Calculated properties

[r²SCAN+rVV10 shifted to the HSE06 gap] BaS2 [No. 15]: calculated onset above band gap = 0.22 eV, onset of direct absorption at 10 per μm = 3.22 eV, direct absorption at 589 nm = 0.00 per μm, efficiency of an ideal solar cell 0.5 μm thick by direct absorption = 4.9 %
[r²SCAN shifted to the HSE06 gap] Ba3ZnSi2 [No. 14]: calculated onset above band gap = 0.16 eV, onset of direct absorption at 10 per μm = 1.29 eV, direct absorption at 589 nm = 40 per μm, efficiency of an ideal solar cell 0.5 μm thick by direct absorption = 24.0 %